Calculated properties

crystal, symmetry, system, functional, remark, result
reaction SiH3N(CH3)2* → N(CH3)2* + SiH3* on Ni-terminated δ-Ni2Si(100) (axes b < a < c) precovered with 22.9 Ni per nm², -, in-plane cell area 1.05 nm², harmonic transition-state theory on RPBE//rev-vdW-DF2, "a pose with a barely broken bond is lower; an adsorbed state may be short-lived; it may split as it lands; may be too fast, as any rise to the separated fragments isn't counted", log10 of the forward rate constant in s⁻¹ (200 °C) 1.0; log10 of the forward rate constant in s⁻¹ (300 °C) 3.1; log10 of the forward rate constant in s⁻¹ (400 °C) 4.5
amorphous InGaZnO4 of low density (5.24 g/cm³), -, "Zn atom (neighbours O at 1.95, 1.99 and 2.03 Å; H at 1.65 Å; nearest metal Ga at 2.74 Å; 1.65 Å from the defect) at an O vacancy with one H 2.1 Å away (charge -1; as H on metal; the missing O was bonded to 2 Ga and 1 Zn; the metals nearest to the vacant site are Ga at 1.4 Å, Ga at 1.4 Å, Zn at 1.9 Å, Ga at 3.8 Å and In at 3.8 Å)", LAK ΔSCF on r2SCAN geometries, "not checked against measurements; a learned potential made the glass; metals trap two of the electrons, and in HSE06 such forms are almost never as stable as charge +1; without the cell's charged background, about 0.2 eV higher per unit of positive charge", core-level Zn 2p binding-energy shift (relative to its element's mean in the defect-free film) -0.01 eV
alpha-Al2O3, -, "(Cl_O + Ga_Al) complex, charge 0, spin 1/2, about C1 symmetry, nucleus: O with 3 Al at 1.81 to 1.93 Å and 1 Ga at 1.90 Å, 1.9 Å from the atom with the most spin", PBEsol on HSE06 geometries, this charge is never the stable one, isotropic ¹⁷O hyperfine coupling a -143 MHz; axial ¹⁷O hyperfine coupling b (A∥ = a + 2b) -18.3 MHz; quadrupole coupling eQVzz/h of ¹⁷O 1.54 MHz; net spin on the atom (in its Voronoi cell) 0.117 electrons
gaseous Ge(vinyl), -, name: vinylgermanium, binary-encounter-Bethe (BEB) theory on G0W0 levels//ωB97X-D3(BJ), not checked against measurements, total electron-impact ionization cross section at 50 eV 9.62 Å²; total electron-impact ionization cross section at 70 eV 9.61 Å²; total electron-impact ionization cross section at 100 eV 8.92 Å²; total electron-impact ionization cross section at 200 eV 6.64 Å²; total electron-impact ionization cross section at 500 eV 3.71 Å²; total electron-impact ionization cross section at 1000 eV 2.21 Å²
third transition state in the aqueous cleavage of the Si-H bond of SiH(GeH3)(OH)-H (a cluster model of SiGe) by OH⁻, -, "3 further explicit waters, etchant at 1 mol/L, associative path; at this point: H transfer", B3LYP-D4/C-PCM, -, Si-H distance (bond to the leaving group) 3.454 Å; magnitude of the imaginary frequency 1180 cm-1
In_4/TiC(100) (clean surface), -, most stable horizontal arrangement, r2SCAN+rVV10, -, shortest In-In distance within the cluster 3.00 Å; shortest distance to a surface C atom 2.34 Å; net Bader charge on the cluster 0.65 e; net Hirshfeld spin moment on the cluster 0.4 μB; adhesion energy against the free cluster frozen in this shape (positive if bound) 5.60 eV
gas-phase dissociation MnCp(CO)(OH2) → MnCp(OH2) + CO, -, -, B2GP-PLYP-D3(BJ)//ωB97X-D3(BJ), not checked against measurements; a ground state's spin is unsure; spin-contaminated, bond dissociation energy at 0 K 0.80 eV
V_O near the a-SiO2/β-Ga2O3(-201) interface, -, "1.7 Å into the β-Ga2O3 from interface 1, total charge +1, reaction: H in the O vacancy → the vacancy + H on a nearby anion", HSE06, one path at one site in one model; an end point may not be fully relaxed; not checked against measurements, forward barrier 1.54 eV; reverse barrier 1.64 eV; reaction energy (final less initial state) -0.10 eV
luzonite Ga0.75Al0.25As, P-43m, "vanadium atom occupying an aluminum lattice site, alloy with ordered site occupancies", DD-RSH-CAM, this method missed its lab check on levels, emission width at 300 K (hole capture at charge -1) 0.25 eV
monoclinic ZrO2, P21/c, "(Si_Zr + Sr_Zr) complex, charge -1, spin 1/2, about C1 symmetry, nucleus: Zr with 7 O at 2.03 to 2.24 Å, 2.21 Å from the atom with the most spin", HSE06, this charge is never the stable one; the isotropic part is numerically unsure by about 3 MHz; the isotropic part lacks core polarization, principal ⁹¹Zr hyperfine value (smallest in size) 6.95 MHz; principal ⁹¹Zr hyperfine value (middle in size) 7.14 MHz; principal ⁹¹Zr hyperfine value (largest in size) 8.49 MHz
reaction of InH(CH3)2 with H2 to form InH2(CH3) and CH4 in the gas phase, -, -, transition-state theory with Eckart tunneling on r2SCAN-D4//ωB97X-D3(BJ), the same calculation in ωB97M-V missed its lab check on rates, "log10 of the rate constant in cm³ molecule⁻¹ s⁻¹ (100 °C, high-pressure limit) -28.6; log10 of the rate constant in cm³ molecule⁻¹ s⁻¹ (200 °C, high-pressure limit) -25.3; log10 of the rate constant in cm³ molecule⁻¹ s⁻¹ (300 °C, high-pressure limit) -23.0; log10 of the rate constant in cm³ molecule⁻¹ s⁻¹ (400 °C, high-pressure limit) -21.3"
V at the Σ5 (310)[001] symmetric tilt grain boundary in fcc Cu, -, one solute atom per 0.81 nm², PBEsol, the same calculation in r2SCAN missed its lab check, segregation energy from a substitutional site in bulk Cu (negative if bound) (most stable site) -0.52 eV
the reaction CH3CH2I* → CH2CH2I* + H* on Ir(111) precovered with 4.8 I per nm², -, 1.03 nm² cell, RPBE//rev-vdW-DF2, "the layer rearranges into a higher form than its reference, and a lower one may exist; the reactant is unbound in this method, so this means little", activation barrier from the adsorbed reactant 1.36 eV
beryllium-doped silicon (Fd-3m) with a substitutional dopant concentration of 7.7×10²⁰ cm⁻³ (1.56 at.%), -, "neutral dopants arranged periodically, fixed undoped r2SCAN cell, without spin-orbit interaction", r²SCAN, the same calculation in HSE06 missed its lab check, optical effective mass of the holes 0.407 m_e; unscreened plasma energy 2.29 eV
amorphous phase of La2Si2O7, -, "one triplet O2 molecule, closest guest–host pair O···O at 2.45 Å, in one cell's bottleneck centred 1.75 Å from the nearest atom of the glass without the guest", r2SCAN on r2SCAN+rVV10 geometries, not checked against measurements; a learned potential made the glass; bonds of the glass change; the search can miss sites where the gas takes an electron or reacts; the barrier is only a lower bound for its path; a lower path may be missing, "barrier to permeation (highest point of the easiest path through the glass, relative to the free gas) 1.83 eV; barrier to diffusion (highest point of the easiest path through the glass, relative to the lowest site) 1.80 eV"
amorphous phase of In-Ga-Zn-O with 2:1:3 cation stoichiometry, -, "O atom (bonded to 2 In and 2 Zn; 2.60 Å from the defect) at interstitial H (charge -1; as a hydroxyl; nearest metals In at 2.3 Å, In at 2.5 Å, Zn at 2.5 Å, Zn at 2.6 Å and Zn at 2.7 Å)", LAK on r2SCAN geometries, "such values missed their lab check; a learned potential made the glass; metals trap two of the electrons, and in HSE06 such forms are almost never as stable as charge +1", quadrupole coupling C_Q of ¹⁷O -1.66 MHz
Sn substituting for Al at the Σ3 (111)[1-10] symmetric tilt grain boundary in CsCl-type RhAl, -, one solute atom per 0.61 nm², RPBE, not checked against measurements, segregation energy from a substitutional site in bulk RhAl (negative if bound) (most stable site) -0.72 eV
"hydroxylated α-cristobalite SiO2(101) (single silanols, 4.9 OH/nm²)", -, "As atom (in a molecule with no bond to the surface; bonded to 3 C) of intact adsorbed AsEt3, adsorbed at a surface density of 0.61 × 10¹⁴ per cm²", r2SCAN on r2SCAN+rVV10 geometries, -, "Bader charge of As (ground state) 0.74 e; Bader charge of As (with the core hole, counting its charge) 0.50 e; adsorbate's gain of Bader electrons with the core hole (which overstates the charge transfer) 0.09"
the reaction Mo((CH3)3CN)2(N(CH3)2)2* → Mo(CH3C(CH2)(CH3)N)((CH3)3CN)(N(CH3)2)2* + H* on Mo(321) precovered with 16.2 B per nm², -, 1.67 nm² cell, optB88-vdW//rev-vdW-DF2, "the same calculation in rev-vdW-DF2 missed its lab check on clean surfaces' barriers; the barrier may be far too high, as the path may not begin at the reactant's lowest pose; the clean surface was searched harder than the layer", "energy of the transition state less that on the clean surface, both relative to the gas 1.16 eV"
HfO2, Pca21, "C on O's site, on the O site with 4 Hf neighbours at a mean 2.18 Å, net spin 0 μB at charge +4 and 1 μB at charge +3, in a metastable form at charge +4", HISS, "it has rearranged away from the named sites; from an extrapolated curve; such barriers missed their lab check, and real ones can be far lower", classical capture barrier from the configuration-coordinate curves (electron capture at charge +4) 1.26 eV
GaAs (F-43m) with Ca on 3.12% of the Ga sites (6.9×10²⁰ cm⁻³), -, "periodic array of neutral dopants, at the undoped r2SCAN lattice, no spin-orbit coupling", LAK on r2SCAN geometries, not checked against measurements, shift of the valence band edge on doping (aligned at the host's cores) 0.068 eV; spectral weight kept by the valence band edge 90 %; share of the valence band edge on Ca 2.9 %; shift of the conduction band edge on doping (aligned at the host's cores) 0.032 eV; spectral weight kept by the conduction band edge 88 %; share of the conduction band edge on Ca 0.0 %
amorphous phase of In-Ga-Zn-O with 1:4:1 cation stoichiometry, -, "O atom (bonded to 3 Ga; 3.90 Å from the defect) at interstitial H (charge -1; as a hydroxyl; nearest metals Ga at 2.4 Å, Ga at 2.5 Å, Ga at 2.6 Å, Ga at 3.0 Å and In at 3.1 Å)", r²SCAN, "such values missed their lab check; a learned potential made the glass; metals trap two of the electrons, and in HSE06 such forms are almost never as stable as charge +1", quadrupole coupling C_Q of ¹⁷O 4.17 MHz; field-gradient asymmetry η 0.68
bare TiN(100), -, "C atom (bonded to 2 H, N and C; C-N 1.45 Å, C-C 1.53 Å) of intact adsorbed Hf(NEtMe)4, coverage 0.56 per nm²", r2SCAN ΔSCF on r2SCAN+rVV10 geometries, "its lab check passed, but had no case like this; the hole is probably overscreened in this small cell; a charge-transfer final state, so the main line may lie higher", "core-level C 1s binding energy (from the Fermi level, calibrated to one measured line) 287.02 eV"
ordered Hf0.5Zr0.5O2, Cmmm, Li_Hf center, r²SCAN, this charge state isn't settled, Bader charge of the Li atom (defect charge 0) 0.91 e; Bader charge of the Li atom (defect charge -3) 0.92 e
reaction Ta(CH3)3Cl2* + H* → Ta(CH3)3Cl* + HCl* on Si-terminated TaSi2(10-12) precovered with 13.8 H per nm², -, in-plane cell area 1.53 nm², RPBE//rev-vdW-DF2, "the layer rearranges into a higher form than its reference, and a lower one may exist; it binds differently on the clean surface", "energy of the transition state less that on the clean surface, both relative to the gas 0.82 eV"
amorphous GaZnO_x (Ga/Zn = 1/5), -, "Zn atom (bonded to 4 O; to 5 O without the defect; 2.30 Å from the defect) at an O vacancy holding two H (charge +2; as one H on metal and a hydroxyl; the missing O was bonded to 1 Ga and 3 Zn; nearest metals Ga at 1.7 Å, Zn at 2.1 Å, Zn at 2.1 Å, Zn at 2.3 Å and Zn at 3.4 Å)", HSE06 on r2SCAN geometries, "such values missed their lab check; a learned potential made the glass; the sign means little, as η is near 1", quadrupole coupling C_Q of ⁶⁷Zn -22.3 MHz
the aqueous cleavage of the Si-Si bond of SiH(SiH3)2-SiH3 (a cluster model of silicon) by HF, -, "1 further explicit water, etchant at 1 mol/L, associative path", ωB97M-V/C-PCM//B3LYP-D4, this method missed its lab check, "Gibbs energy barrier at 25 °C (largest rise from the reactants or any minimum reached first) 187.0 kJ/mol; log10 of the Eyring rate per bond in s⁻¹ (25 °C, 1 mol/L of etchant) -20.0"
gas-phase reaction Cu(OMe) → Cu + OMe, -, -, CCSD(T)//PBE0-D3(BJ), not checked against measurements; a large T1 diagnostic; the program warned about an electronic state, bond dissociation enthalpy at 298 K 258.5 kJ/mol
"2H-MoS2:O (P63/mmc, [O] = 7.7×10²⁰ cm⁻³, 2.08% of S sites)", -, "bulk layered compound, periodic impurities in the neutral charge state, lattice vectors from r2SCAN+rVV10 before doping, SOC off", HSE06 on r2SCAN+rVV10 geometries, not checked against measurements, "dopant scattering potential for electrons (rms matrix element times cell volume, between states 1.32 Å⁻¹ apart and 0.00 eV from the band edge) 42 eV Å³"
Si–O bond cleavage in SiF3-OSiH3 (a cluster model of SiO2) by NH3 in aqueous solution, -, "3 additional explicit waters, etchant concentration 1 mol/L, associative mechanism, alternative to the lowest-energy path located", PBE0-D3(BJ)/SMD//B3LYP-D4, "this method missed its lab check; rough, as a constrained structure stands in for a saddle", Gibbs energy barrier at 25 °C (largest rise from the reactants or any minimum reached first) 45.4 kJ/mol
ZnS, F-43m, "F on S's site at the intrinsic stacking fault on (111), charge +1", r²SCAN, not checked against measurements, "segregation energy (on the site nearest the fault plane, negative if bound, from the side of the polar fault on which the guest's energy is lower) -0.007 eV; segregation energy (on the lowest site near the fault, negative if bound, from the side of the polar fault on which the guest's energy is lower) -0.020 eV"
short-circuited TiC(111)/Hf0.5Zr0.5O2(001)/TiC(111) capacitor with a polar Pca2_1 film and C-terminated electrodes, -, "8 cation planes thick, ordered alloy, rock-salt TiC strained to fit the film, single domain, polarization counted from cubic fluorite", RPBE on r2SCAN+rVV10 geometries, the same calculation in r2SCAN+rVV10 missed its lab check; an electrode reconstructed; an interface reacted; includes any change in the interface's bonding, change in the electron barrier on polarization switching (pointing away from the electrode minus toward it) -0.48 eV